DFT results

Calculations on a gallium substitutional on germanium in GeS2 (germanium disulphide) in I41/acd with r2SCAN, against HSE06's band edges yield a defect's deepest level, from the nearer band edge of 1.13 eV and a defect's acceptor level, above the valence-band top of 1.13 eV.

Calculations on a boron substitutional on silicon in 24R-carborundum in R3m with r2SCAN, against HSE06's band edges yield a defect's deepest level, from the nearer band edge of 0.40 eV and a defect's acceptor level, above the valence-band top of 0.40 eV.

Calculations on hydrogen at an interstitial site in AlNbI8 in Cmcm with r2SCAN+rVV10, against HSE06's band edges yield a defect's deepest level, from the nearer band edge of 0.60 eV, a defect's donor level, below the conduction-band bottom of 0.60 eV and a formation energy of interstitial H⁺ at the valence-band top of 0.43 eV.

With r2SCAN+rVV10, against HSE06's band edges, we obtain for an aluminum substitutional on silicon in Zn2SnSiN4 in Pna21 a defect's deepest level, from the nearer band edge of 0.41 eV and a Al's acceptor level above the valence-band top of 0.41 eV.

With r2SCAN, against HSE06's band edges, we obtain for a phosphorus substitutional on sulfur in ZnBeS2 in Pmc21 a defect's deepest level, from the nearer band edge of 1.38 eV, a defect's acceptor level, above the valence-band top of 1.38 eV, a defect's classical barrier to capture of 4.69 eV and a peak energy of the acceptor's emission of 2.65 eV.

With r2SCAN+rVV10, against HSE06's band edges, we obtain for a germanium substitutional on arsenic in AsS (arsenic(II) sulfide) in Pbcn a defect's deepest level, from the nearer band edge of 0.08 eV and a dopant acceptor level above the valence-band top of 0.08 eV.

With r2SCAN+rVV10, against HSE06's band edges, we obtain for a germanium substitutional on arsenic in Mg2Sn2As3P in C2 a defect's deepest level, from the nearer band edge of 0.72 eV and a dopant acceptor level above the valence-band top of 0.72 eV.

With a hydrogen-like model (on r2SCAN's band mass), we obtain for a sodium substitutional on beryllium in LiBe2InTe4 in Pmn21 (remark: a hydrogen-like estimate) a defect's deepest level, from the nearer band edge of 0.07 eV and a defect's acceptor level, above the valence-band top of 0.07 eV.

Calculations on hydrogen at an interstitial site in Be4PoSe3 in Pmm2 with r2SCAN+rVV10, against HSE06's band edges yield a defect's deepest level, from the nearer band edge of 0.37 eV, a defect's donor level, below the conduction-band bottom of 1.53 eV, a defect's acceptor level, above the valence-band top of 0.37 eV and a formation energy of interstitial H⁺ at the valence-band top of 1.73 eV.

Calculations on interstitial H in Ag2HgSnSe3S in Cm with a hydrogen-like model (on r2SCAN+rVV10's band mass) (remark: a hydrogen-like estimate) yield a defect's deepest level, from the nearer band edge of 0.01 eV and a defect's donor level, below the conduction-band bottom of 0.01 eV.

With r2SCAN+rVV10, against HSE06's band edges, we obtain for N on O's site in HfZr3Sn4O12 in Pc a defect's deepest level, from the nearer band edge of 0.17 eV and a dopant acceptor level above the valence-band top of 0.17 eV.

Calculations on a silicon substitutional on phosphorus in AlGeP in P3m1 with a hydrogen-like model (on r2SCAN's band mass) (remark: a hydrogen-like estimate) yield a defect's deepest level, from the nearer band edge of 0.04 eV and a dopant acceptor level above the valence-band top of 0.04 eV.

Calculations on a boron substitutional on silicon in MgBeSi2As4 in I-4 with a hydrogen-like model (on r2SCAN's band mass) (remark: a hydrogen-like estimate) yield a defect's deepest level, from the nearer band edge of 0.07 eV and a defect's acceptor level, above the valence-band top of 0.07 eV.

Calculations on Sb on Te's site in In7Te10 in R32 with r2SCAN+rVV10, against HSE06's band edges yield a defect's deepest level, from the nearer band edge of 0.67 eV, a defect's donor level, below the conduction-band bottom of 0.67 eV, a defect's acceptor level, above the valence-band top of 1.16 eV, a defect's classical barrier to capture of 0.98 eV and a peak energy of the acceptor's emission of 0.94 eV.

Calculations on hydrogen at an interstitial site in Ge4TeSe3 in Pmn21 with r2SCAN+rVV10, against HSE06's band edges yield a defect's deepest level, from the nearer band edge of 0.36 eV, a defect's donor level, below the conduction-band bottom of 0.52 eV, a defect's acceptor level, above the valence-band top of 0.36 eV and a formation energy of interstitial H⁺ at the valence-band top of 1.27 eV.

Calculations on interstitial H in K2Au2TiTe4 in C222 with r2SCAN+rVV10, against HSE06's band edges yield a defect's deepest level, from the nearer band edge of 0.57 eV, a defect's donor level, below the conduction-band bottom of 0.79 eV, a defect's acceptor level, above the valence-band top of 0.57 eV and a formation energy of interstitial H⁺ at the valence-band top of 1.40 eV.